Computed values

formula	symmetry	case	method	remark	result
zinc-blende GaAs	F-43m	S on As's site next to a vacancy of Ga, charge 0, spin 1, about Cs symmetry, nucleus: S with 3 Ga at 2.37 Å, part of the defect, 4.01 Å from the atom with the most spin	DFT-HSE06	the ground state is unsure	e²Qq/h of ³³S 19.3 MHz; EFG asymmetry parameter η 0.04; Voronoi spin population of the atom 0.009 electrons; l = 1 component of the spin population in the atom's PAW sphere 0.005 electrons
HZO	Pc	S_O center, polar orthorhombic phase, Hf and Zr in alternate (001) planes, charge -1, spin 1/2, on the O site with 1 Hf and 2 Zr at a mean 2.11 Å, about C1 symmetry, nucleus: S with 2 Zr at 2.37 to 2.41 Å, 2 Hf at 2.47 to 3.00 Å and 2 O at 2.62 to 2.72 Å, part of the defect, 2.37 Å from the atom with the most spin	DFT-HSE06	-	e²Qq/h of ³³S -7.44 MHz; EFG asymmetry parameter η 0.52; Voronoi spin population of the atom 0.012 electrons; local s-channel spin population (PAW-sphere projection) -0.001 electrons; l = 1 component of the spin population in the atom's PAW sphere -0.006 electrons; integrated d spin density inside the atomic PAW sphere 0.005 electrons
monoclinic gallium oxide	-	S_O center, charge +3, spin 1/2, on the O site with 3 Ga at a mean 1.91 Å, about C1 symmetry, nucleus: S with 1 O at 1.58 Å and 2 Ga at 2.36 to 2.51 Å, part of the defect and with the most spin	PBEsol on HSE06 geometries	this charge is never the stable one	e²Qq/h of ³³S 38.1 MHz; Voronoi spin population of the atom 0.504 electrons
silicon-I	-	Hᵢ–S_Si pair, charge 0, spin 1/2, about C3v symmetry, nucleus: S with 3 Si at 2.33 to 2.34 Å, part of the defect, 2.33 Å from the atom with the most spin	PBEsol on HSE06 geometries	the cell is far too small for this state	e²Qq/h of ³³S 22.2 MHz; Voronoi spin population of the atom 0.040 electrons
wurtzite ZnO	P63mc	S on O's site next to a vacancy of Zn, charge +1, spin 1/2, about C1 symmetry, nucleus: S with 1 O at 1.63 Å and 2 Zn at 2.42 to 2.69 Å, part of the defect and with the most spin	PBEsol on HSE06 geometries	-	e²Qq/h of ³³S 41.5 MHz; Voronoi spin population of the atom 0.403 electrons
4H-silicon carbide	-	S_C–B_C pair, 4H polytype, charge 0, spin 1/2, on the hexagonal site of C and the quasi-cubic site of C, about C1 symmetry, nucleus: S with 4 Si at 2.16 to 2.28 Å, part of the defect, 2.28 Å from the atom with the most spin	DD-PBE0 on HSE06 geometries	probably depends on the cell's size	e²Qq/h of ³³S 4.19 MHz; Voronoi spin population of the atom 0.025 electrons